Computed values

When MoS₂Se₂W in #6 is calculated with PBE+D3(BJ), the orientationally averaged effective hole mass (harmonic average) is 0.761 m_0, the Hill shear modulus is 43.90 GPa, the VRH-averaged elastic modulus E is 106.1 GPa and the Poisson's ratio ν_H in the Hill approximation is 0.209.